Simulation summary

[r2SCAN ΔSCF on r2SCAN+rVV10 geometries] H/Si(111) (1 ML, one H on each top Si), Mo atom (in ClMoO2; bonded to 2 O and Cl, and to Si of the surface) of the adsorbed product of the step Si-H* + MoO2Cl2 → Si-MoO2Cl* + HCl, at a coverage of 0.87/nm² (remark: not checked against measurements; the product may have lower forms; less sure, as electrons probably drifted into a level that the hole pulls down; less sure for a transition metal in a compound): ΔBE(Mo 3d5/2) vs. Mo bonded to 2 O and 2 Cl in MoO2Cl2(g) = -4.12 eV, final-state component of the Mo 3d5/2 CLS vs Mo bonded to 2 O and 2 Cl in MoO2Cl2(g) = -2.86 eV
[rev-vdW-DF2] the reaction AlH2(CH3)* → AlH(CH3)* + H* on Al/Ni-terminated NiAl(110): length of the breaking Al-H bond in the transition state = 2.31 Å, magnitude of the imaginary vibrational wavenumber at the saddle point, slab kept rigid = 291 cm⁻¹, net adsorbate charge at the transition state from Bader analysis = 0.31 e
[HSE] interstitial N2 molecule in amorphous In-Ga-Zn oxide (In:Ga:Zn = 1:4:1), site next to a void, relaxing at q = 0 to an N2 molecule with no N–metal bonds, Fermi level at the CBM, referenced to gas-phase N2 (remark: a learned potential made the glass; not checked against measurements; without dispersion; one site in one model): energy of formation for charge state 0 = 1.08 eV
[PBE0-D3(BJ)] gas-phase reaction Al(CH3CH(CH2)CH3)2(hfac) → Al(CH3CH(CH2)CH3)(hfac)(CH3) + CH3CHCH2, hfac: hexafluoroacetylacetonate (remark: the same calculation in ωB97M-V missed its lab check on main-group barriers): activation enthalpy at 298 K (one step) = 221.1 kJ mol⁻¹, activation entropy at 298 K and 1 bar (one step) = 0 J/(mol K)
[transition-state theory on CCSD(T)//ωB97M-V with Lindemann falloff] gas-phase reaction CH3F → CHF + H2 (remark: the same calculation in ωB97M-V missed its lab check on main-group rates): common logarithm of the gas-phase rate coefficient in s⁻¹ at 300 °C, N2 pressure 100 Pa = -23.9
[r2SCAN+rVV10] reconstruction of the clean β-phase Ga2O3 (010) face, with 10.2 O removed per nm² and 2 F put in place of each, lateral cell area of 1.37 nm² (remark: a rebuilt layer, which a real surface needn't reach): HOMO level of the slab's upper half relative to vacuum = -9.21 eV, LUMO level of the upper half of the slab relative to vacuum = -4.79 eV
[rev-vdW-DF2] bare Mo(110) substrate, ordered monolayer of the alcohol C18H38O (R-OH → RO* + ½ H2, R = octadecyl), coverage 4.77 molecules nm⁻², 1 per surface cell (remark: this kind of calculation missed its lab check; such changes were mostly too negative): Φ_coated − Φ_uncoated = -2.11 eV
[rev-vdW-DF2] surface dissociation step HCHO* + * → HCO* + H* on Al/Ir-terminated IrAl(110) (remark: not checked against measurements): energy of reaction with all species adsorbed separately = -0.54 eV
[ωB97M-V//PBE0-D3(BJ)] the gas-phase reaction Se(OMe)2 + H2O → Se(OH)(OMe) + MeOH (remark: not checked against measurements): ΔrH(298 K) = 13.3 kJ mol⁻¹, reaction Gibbs free energy at 298 K and 1 bar = 7 kJ mol⁻¹, reaction Gibbs free energy at 500 K and 1 bar = 2 kJ mol⁻¹, reaction Gibbs free energy at 700 K and 1 bar = -2 kJ mol⁻¹
[r²SCAN] GaN, P_N-F_i associate, ground-state configuration in each charge state (remark: not checked against measurements): lowest principal value of the elastic dipole tensor for q = +1, E_F = E_VBM (positive = expansive) = 22.1 eV, intermediate principal double-force moment of the defect (elastic dipole, positive = expansive), charge +1, Fermi level at the top of the valence band = 28.7 eV, largest principal value of the elastic dipole tensor in charge state +1 with the Fermi level at the VBM (positive for lattice expansion) = 30.6 eV
[PBEsol on r2SCAN+rVV10 geometries] shorted capacitor of polar (Pca21) Hf0.5Zr0.5O2 (001) on W(110) and under Mo(110), 8 cation planes thick, ordered alloy, bcc W and bcc Mo strained to fit the film, abrupt single-domain model, polarization counted from cubic fluorite (remark: not checked against measurements; sensitive to the k-mesh): difference in electron barrier height averaged over both contacts (upward minus downward polarisation) = -0.25 eV
[rev-vdW-DF2//PBE0-D3(BJ)] the gas-phase reaction cyclo[CH(SiI3)CHCHCHCH] → cyclo[C(SiI2)CHCHCHCH] + HI (remark: not checked against measurements): heat of reaction, ΔH, at 298 K = 231.7 kJ mol⁻¹
[r2SCAN+rVV10] single Rh adatom at an A-type step on Rh(111) with Ti in every other edge site (remark: this method missed its lab check on barriers; the slab's magnetism may be an artefact; the added element's arrangement is assumed): terrace migration energy for hopping, upper terrace = 0.213 eV, E_hop for descent over the step (from the upper edge) = 0.819 eV, ES barrier for descent by hopping, E_saddle(step) − E_saddle(terrace) = 0.060 eV, step-down diffusion barrier via atomic exchange, relative to the upper-edge site = 0.021 eV, saddle-point energy for step descent by exchange relative to the terrace-diffusion saddle point = -0.737 eV
[r2SCAN+rVV10] amorphous Al2O3 with 7.2 OH per nm², reaction OH* + Si(nBu)(OH)3 → C4H11O3Si* + H2O (Si(nBu)(OH)3 = butyltrihydroxysilane), 1.11 nm² cell (remark: one patch of a glass that a learned potential made; the slab has a lower form): newly formed Al-O bond length in the product = 1.84 Å
[scalar-relativistic r2SCAN] V + Mn system (two neutral atoms in free space), lowest-energy electronic solution found, interaction potential in units of the bare nucleus–nucleus Coulomb energy (remark: not checked against measurements; r2SCAN's free V atom has a configuration that isn't the lowest in CCSD(T)): φ(r = 0.8 Å) = 0.0145, φ(r = 0.9 Å) = 0.00912, φ(r = 1 Å) = 0.00563, φ(r = 1.1 Å) = 0.00325, φ(r = 1.2 Å) = 0.00167, φ(r = 1.3 Å) = 0.000692
[ωB97M-V//ωB97X-D3(BJ)] gas-phase dissociative electron attachment e⁻ + NtBu → tBu⁻ + N, parent molecule: tert-butylnitrene (remark: not checked against measurements): thermochemical onset at 0 K = 3.25 eV
[rev-vdW-DF2] bare Cu(111) substrate, ordered monolayer of the thiol C11H25NS (R-SH → RS* + ½ H2, R = 11-aminoundecyl), coverage 5.21 molecules nm⁻², 2 per surface cell (remark: this kind of calculation missed its lab check; without the metal adatoms that real thiolates bind): ML thickness (top atom of uncoated substrate to top atom of film, leaving out H) = 14.8 Å
[r2SCAN+rVV10] polar orthorhombic ZrO2 (space group Pca2₁), (011) epitaxial film, in-plane biaxial strain -2%: ⟨Z*⟩ of Zr = 5.38 e, ⟨Z*⟩ of O = -2.69 e
[GGA-PBEsol] AlN [P6_3mc], ordered Ca-for-Al substitution (1 per 8 Al sites), wurtzite structure, neutral Al7CaN8 cell of symmetry Cm, in shear on (10-10) along [-12-10], other stresses relaxed (remark: not checked against measurements; the structure may change to another form before the highest stress; the cell distorts with no load, and only one orientation of that was followed; earlier instabilities weren't tested): τ_ideal (true shear stress, first peak) = 10.1 GPa, engineering shear strain γ at the ideal shear strength = 21 %, ideal shear strength change (τ_alloy − τ_host)/τ_host = -39.7 %
[r2SCAN+rVV10] wurtzite AlN with Ga on 66.7% of the cation sites, stress-free, one quasi-random Ga32Al16N48 cell: ECN of Ga = 4.0, average bond length of Ga = 1.943 Å, ECN of Al = 4.0, average bond length of Al = 1.892 Å, ECN of N = 4.0, average bond length of N = 1.924 Å
[transition-state theory on r2SCAN+rVV10] low-density amorphous form of SiO2, one H2O molecule, at one supercell's bottleneck, ringed by 7 Si and 7 O atoms and centred 2.38 Å from the nearest atom of the empty host, with a closest H–O contact of 1.89 Å (remark: not checked against measurements; the glass is a bond-switching model; may hold only below about 10^5 Pa; one of the path's saddles is unconfirmed, so the barrier may be too low; a lower path may be missing; uncertain by an order of magnitude or more; a real film may be far more permeable): decimal logarithm of the permeability P (mol m⁻¹ s⁻¹ Pa⁻¹) of that simulation cell in the dilute-gas limit at 25 °C = -14.9
[PBEsol (partly with r2SCAN force constants) + T-matrix and Boltzmann transport] zinc blende GeSi, Fe_Ge, ordered approximant, 1×10²⁶ neutral defects/m³ (remark: the same calculation in r2SCAN missed its lab check; from a small supercell, whose images affect the defect strongly; the real, disordered material conducts heat much less well): phonon thermal conductivity at 300 K with the defect's mass mismatch but unchanged force constants = 101 W/(m K), κ_L (300 K, defect IFC perturbation only) = 68.7 W/(m K)
[transition-state theory on r2SCAN+rVV10] bare W(110), reaction Hf(MeCp)2Me(OMe) → Hf(MeCp)2(OMe)* + Me* (Hf(MeCp)2Me(OMe) = methoxo(methyl)bis(methylcyclopentadienyl)hafnium) at a full inhibitor layer of acetylacetone (enol) (bound by Hacac → C5H7O2* + ½ H2; 2.7 per nm²), less one molecule per cell,, 1.48 nm² cell, gas at 10 Pa (remark: not checked against measurements; no saddle was found; the product can fall back, so it assumes a further step that takes 1 s; the products lie above the transition state; with estimated vibrations): log10 of the net rate per site in s⁻¹ at 150 °C, ignoring competing reactions = -14.2, log10 of the net rate per site in s⁻¹ at 250 °C, ignoring competing reactions = -11.6, log10 of the net rate per site in s⁻¹ at 350 °C, ignoring competing reactions = -11.8
[TASK on r2SCAN geometries] InAs (space group F-43m) doped with Bi to 1.1×10²¹ cm⁻³ (6.25% substitution of As), periodically repeated neutral impurity, at the pure host's r2SCAN+rVV10 lattice constants, SOC not included (remark: not checked against measurements): impurity scattering potential for electrons (rms matrix element times cell volume) at q = 1.03 Å⁻¹ and 1.19 eV from the conduction band edge = 23 eV Å³
[r²SCAN] GaP [F-43m], intrinsic stacking fault (ISF) on (111), free-electron density of 10×10²⁰ /cm³: excess volume per unit fault area, ΔV/A = 0.016 Å
[r²SCAN] N_O in an amorphous-Al2O3 stack between W(110) electrodes carrying 6.2×10¹⁴ additional O per cm², 3-fold Al-coordinated site in a-Al2O3, 8.8 Å from the electrode's outermost plane at interface 1, 8.8×10¹³ cm⁻² (remark: one site in one model; includes another atom's leaving its site; unstable Bader basins): number of electrons the electrode gains from the defect, from Bader analysis = -0.44, Bader effective charge of the N atom (negative = electrons gained) = -2.45 e
[r²SCAN] Ge, N_Ge, at the measured lattice, charge -1, atom: Ge with 1 N at 1.94 Å and 3 Ge at 2.44 to 2.53 Å, 1.9 Å from the defect: net Bader charge on Ge in the ground state = 0.51 e, Ge Bader charge variation ΔQ with respect to the perfect lattice = 0.51 e
[CCSD(T)//ωB97X-D3(BJ)] e + Ir(SiH3) → SiH3+ + Ir- + e (ion-pair production, gas phase) (remark: not checked against measurements): thermochemical onset at 0 K = 9.53 eV
[harmonic transition-state theory on optB88-vdW//rev-vdW-DF2] dissociation of adsorbed CH3C(CH)C(CH2)CH3 into adsorbed CH3C(C)C(CH2)CH3 and adsorbed H on the Ru/Si-terminated (110) surface of CsCl-type RuSi (remark: the same calculation in rev-vdW-DF2 missed its lab check on barriers): log10 of the forward rate coefficient in s⁻¹ at 200 °C = 8.8, log10 of the forward rate coefficient in s⁻¹ at 300 °C = 9.8, log10 of the forward rate coefficient in s⁻¹ at 400 °C = 10.5, log10 of the reverse rate coefficient in s⁻¹ per surface site at 300 °C, for unit coverages of the reacting species = 9.4
[r2SCAN+rVV10] P42/nmc tetragonal ZrO2 containing 6.25% titanium on the metal sites, zero stress, one Zr30Ti2O64 special quasirandom structure (SQS) (remark: not checked against measurements; the cell is held, and may deform if free): average ion-clamped dielectric constant ε_∞ = 5.16
[harmonic transition-state theory on RPBE//rev-vdW-DF2] cyclo[C(C(C)(CH3))CHCHC(CO)CHCH]* → cyclo[C(C(C)(CH3))CHCHC(C)CHCH]* + O* on Ru(10-11): log10 of the forward rate coefficient in s⁻¹ at 200 °C = 2.8, log10 of the forward rate coefficient in s⁻¹ at 300 °C = 4.6, log10 of the forward rate coefficient in s⁻¹ at 400 °C = 5.9, log10 of the reverse rate coefficient in s⁻¹ per surface site at 300 °C, for unit coverages of the reacting species = -0.8
[HSE06 ΔSCF on r2SCAN+rVV10 geometries] hydroxylated wurtzite ZnO(0001), with 5.6 bridging OH per nm², surface Zn atom (bonded to 3 O, and to N of the adsorbate; 0.7 Å below the adsorbate-free surface's top heavy atom) beside the adsorbed product of the step O-H* + Hf(NMe2)4 → O-Hf(NMe2)3* + HNMe2, coverage 0.92 per nm² (remark: its lab check passed, but had no case like this; the slab has an unscreened polarization field; the slab's own field lowers the top's lines by roughly 0.2 eV against the substrate's; its calibration, in a metal, may not carry over; the product may have lower forms): BE(Zn 2p3/2) relative to E_vac of the surface prior to adsorption (single-line experimental calibration) = 1024.14 eV